## Cu2WTe2Se2 (Fmm2, orthorhombic)
r²SCAN results
shear modulus: 14 GPa
Young's modulus: 34 GPa